Pt7Mg in Fm-3m
functional: r²SCAN
bulk elastic modulus: 242 GPa

rock-salt LiBr in Fm-3m
functional: r2SCAN+rVV10
bulk elastic modulus: 30 GPa
lab value: bulk modulus = 23.5 GPa (ultrasonic)

Al3InP4 in P-43m
functional: r²SCAN
bulk elastic modulus: 85 GPa

Fe4TbB in P6/mmm
functional: r2SCAN+DMFT at 600 K with a fixed double counting, paramagnetic, from the conductivity under 0.5 eV
plasma energy from the DMFT conductivity integrated up to 0.5 eV: 4.33 eV

ZnCdMg2S4 in I-42m, temperature: 300
functional: Boltzmann equation in the hybrid HSE06
average lattice thermal conductivity at 300 K from the Boltzmann transport equation (HSE06): 10.56 W m-1 K-1
smallest eigenvalue of κ_lat (HSE06, phonon BTE, T = 300 K): 8.62 W m-1 K-1
max-to-min anisotropy ratio of the phonon thermal conductivity at 300 K from HSE06 BTE calculations: 1.34
phonon ⟨Γ/ω⟩ at 300 K (HSE06, BTE): 1.12 %
relative coherence contribution to the lattice thermal conductivity at 300 K (BTE, HSE06): 1.25 %

Nb4N5 in I4/m, (001) surface plane
functional: r²SCAN
E_surf: 1.34 J/m²

YLaO2 in R-3m
functional: Meep, on r2SCAN
wire-grid polarizer extinction ratio at 365 nm: 2.7 dB
wire-grid transmittance T at λ = 365 nm: 69 %

BeZnGe2As4 in I-42m
functional: Boltzmann equation in r2SCAN+rVV10
proportion of κ_L due to wave-like phonon tunnelling at 300 K (Boltzmann equation, r2SCAN): 0.30 %
mean relative phonon linewidth at 300 K (BTE, r2SCAN): 0.39 %

Ir2Ru3La8 in C2/m
functional: r2SCAN, with independent particles
film k at 365 nm: 2.86
film refractive index at 365 nm: 2.46

Mg3NiRh2 in Cmmm, (131) surface, no spin
functional: PBEsol
E_surf: 1.66 J/m²

Ga2AgAsSe2 in I-4m2
functional: HSE06
theoretical energy gap: 0.92 eV

wurtzstannite ZnCu2GeS4
functional: r²SCAN
low-frequency dielectric constant: 9.8